First-principles data

GdRu4Sn6 (I-42m); PBEsol; magnetic moment 0.64 μB/atom
AlPt₆Ba₂P (R3̄m), Baᵢ⁰, relative to the pure elements, supercell of 30 atoms; PET-MAD-S 1.6 (machine-learned potential); defect formation enthalpy ΔH_f 2.43 eV